DFT results

monoclinic Bi4Se5Te (space group C2/m, monoclinic), sheet, 1 layer
functional: DFT-LDA
remark: doubtful: it includes the strain energy of another functional's geometry
energy of formation: -0.27 eV per atom

PtNiCuAl3 (space group R3m)
functional: r2SCAN+rVV10
density of states within about 0.4 eV of the Fermi level: 0.474 states/eV per atom